First-principles data

Compound, Symmetry, System, experiment, Method, Remark, Highest Γ-point phonon frequency [1/cm]
FeB2, Pnma, +1% isotropic strain within the (010) plane, -, GGA-PBEsol, without LO-TO splitting, 945
SrSi2, P-3m1, -, -, GGA-PBE, without LO-TO splitting, 402
MnCrB7C, Pm, -, -, MACE-MPA-0 (machine-learned potential), without LO-TO splitting, 810
Mn2AuZn, P4/mmm, -, -, GGA-PBE, not the ground state; without LO-TO splitting, 213
calcite-type ScBO3, R-3c, -, -, GGA-PBE, without LO-TO splitting, 1213
WMoN2, P3m1, -, -, PET-OMat-S (machine-learned potential), without LO-TO splitting, 684
Na3Fe3NiO8, R-3m, -, -, CHGNet 0.3.0 (machine-learned potential), without LO-TO splitting, 432
zinc-blende AlP, F-43m, -, zone-centre TO phonon = 54.6 meV (300 K), PET-OMat-S (machine-learned potential), without LO-TO splitting, 428
NiB, Cmcm, "uniaxial ε_[001] = +1.5%, ε_⊥ = 0", -, GGA-PBEsol, without LO-TO splitting, 757
InAlPSb, Pmm2, -3% uniaxial strain along [001], -, LDA, without LO-TO splitting, 376
B2 CoAl, Pm-3m, +2.25% uniaxial strain along [001], -, MEAM (force field), without LO-TO splitting, 303
RuAl2, Fddd, -, -, GGA-PBEsol, without LO-TO splitting, 470